Simulation summary

Task: estimate the r²SCAN result for monoclinic NiNb2Ge2 (C2/m).
Answer: mean Bader charge (Nb) 1.02 e, mean Bader charge (Ni) -0.57 e and mean Bader charge (Ge) -0.74 e

Q: What does r2SCAN+U shifted to the HSE06 gap give for Rb3Co(NO3)Cl4 (Pnma)?
A: The refractive index at 589 nm (along a) is 1.61, the refractive index at 589 nm (along b) is 1.63 and the refractive index at 589 nm (along c) is 1.56.

Q: What does r²SCAN give for U2Ir2In (P4/mbm)?
A: The mean Bader charge (U) is 1.48 e, the mean Bader charge (Ir) is -1.47 e and the mean Bader charge (In) is -0.02 e.

Task: estimate the r2SCAN+rVV10 result for tetragonal ZnIrBa2N (P4/mmm).
Answer: interband ε2 (3 eV) 6.4 and interband ε2 (5 eV) 5.7

Task: estimate the r2SCAN with spin–orbit coupling result for NaY(IO3)4 (Cc).
Answer: r2SCAN gap with the coupling 3.64 eV

Q: What does r²SCAN give for CaSc2Ni2 (P4/mbm)?
A: The plasma frequency is 3.34 eV, the rms Fermi velocity is 3.36 ×10⁵ m/s, the resistivity times mean free path is 15.4 ×10⁻¹⁶ Ω m², the lowest plasma frequency is 3.32 eV, the highest plasma frequency is 3.38 eV and the resistivity times mean free path along best axis is 14.3 ×10⁻¹⁶ Ω m².

Q: What does r2SCAN shifted to the HSE06 gap give for orthorhombic Ce2O9P2 (Cmce)?
A: The refractive index at long wavelengths is 1.85, the electronic permittivity is 3.43, the refractive index at 589 nm is 1.93, the birefringence at long wavelengths is 0.187, the birefringence at 589 nm is 0.213 and the Abbe number is 14.

Task: estimate the r²SCAN result for monoclinic Sc6C2ON2 (C2/m).
Answer: states at the Fermi level 0.21 per eV per atom

Q: What does r²SCAN give for SrLaMgRuO6 (Pc)?
A: The elastic constant (C44) is 84.2 GPa, the elastic constant (C55) is 85.3 GPa, the elastic constant (C66) is 76.1 GPa, the elastic constant (C15) is -5.3 GPa, the elastic constant (C25) is -1.2 GPa and the elastic constant (C35) is 2.1 GPa.

Q: What does HSE give for monoclinic RaLi4B2N4 (C2/c)?
A: The theoretical band gap is 3.7 eV.

Task: estimate the r²SCAN result for cubic Mo2Y (Fd-3m).
Answer: shear modulus 44.7 GPa, Young's modulus 122 GPa, Poisson ratio 0.36, density 7.87 g/cm³, hydrostatic bulk modulus 147 GPa and universal anisotropy index 0.09

Task: estimate the r²SCAN result for Ti4Co2AgIn4 (P2/m) (remark: metallic, and in good metals electrons carry most of the heat).
Answer: bulk over shear modulus 1.90, longitudinal sound speed 4.89 km/s, transverse sound speed 2.72 km/s, mean sound speed 3.03 km/s, Debye temperature 347 K and minimum lattice thermal conductivity 0.85 W/(m K)

Q: What does r2SCAN+U give for Li2Fe5(PO4)4 (P-1)?
A: The volume is 12 Å³/atom.

Q: What does r2SCAN+rVV10 give for orthorhombic Ga2SrSe4 (Cccm)?
A: The gap slope with pressure is -24.3 meV/GPa, the theoretical gap slope with log volume is 0.85 eV, the theoretical least direct gap slope with log volume is 0.39 eV and the hydrostatic bulk modulus is 35.1 GPa.

Q: What does r2SCAN+rVV10 give for Ba4SiAs4 (P42/nmc)?
A: The distance to the next valence band is 0.00 eV.

Q: What does r²SCAN give for rhombohedral Co6Nb3Ta4 (R-3m)?
A: The theoretical band gap with spin-orbit coupling is 0.00 eV.

Task: estimate the r²SCAN result for tetragonal RuNiSc4 (P4/mmm).
Answer: states at the Fermi level per eV per atom of its element (Sc 3d) 0.42, states at the Fermi level per eV per atom of its element (Ni 3d) 0.46 and states at the Fermi level per eV per atom of its element (Ru 4d) 0.097

Q: What does r²SCAN give for Pt2InAl (P63/mmc)?
A: The interband ε2 (0.5 eV) is 20, the interband ε2 (0.75 eV) is 22, the interband ε2 (1 eV) is 11, the interband ε2 (1.25 eV) is 15, the interband ε2 (1.5 eV) is 19 and the interband ε2 (2 eV) is 19.

Task: estimate the r2SCAN+rVV10 shifted to the HSE06 gap result for triclinic C9H20Cl2O4Ti (P-1).
Answer: onset of direct absorption at 1 per μm 4.19 eV, theoretical onset above band gap 0.01 eV, onset of direct absorption at 10 per μm 4.72 eV, direct absorption at 589 nm 0.00 per μm and efficiency of an ideal solar cell 0.5 μm thick by direct absorption 0.0 %

Task: estimate the r²SCAN result for hexagonal Mg2La (P63/mmc).
Answer: interband ε2 (0.5 eV) 105, interband ε2 (0.75 eV) 69, interband ε2 (1 eV) 40, interband ε2 (1.25 eV) 32, interband ε2 (1.5 eV) 25 and interband ε2 (2 eV) 16

Task: estimate the r²SCAN result for Sr2MgAl3 (R-3m).
Answer: resistivity times mean free path along worst axis 17.1 ×10⁻¹⁶ Ω m²

Task: estimate the r²SCAN result for TaMoGa (I4mm).
Answer: formation energy -0.2 eV/atom

Q: What does r²SCAN give for orthorhombic Gd3Ba3NaSi6O20 (Ama2)?
A: The distance to the next valence band of its spin is 0.01 eV.

Q: What does r²SCAN give for K6Au2HgO (C2/m)?
A: The unscreened plasma energy of free electrons is 1.91 eV, the least unscreened plasma energy over polarisations is 1.56 eV, the sunlight absorbed by an opaque piece is 70 %, the daylight through a 10 nm film is 64 %, the width of hyperbolic range is 0.53 eV and the mean interband ε2 from 800 to 2500 nm is 8.4.